According to ωB97X-D3(BJ), the transition state on the gas-phase abstraction pathway from Si(OCH3)4 + O to Si(OCH2)(OCH3)3 + OH (triplet channel) has a breaking C–H bond length of 1.23 angstrom, a Mayer bond order (MBO) of the C–H bond being broken of 0.69, an interatomic distance R(O-H) of the incipient bond of 1.32 angstrom and a forming-bond O-H Mayer BO of 0.38.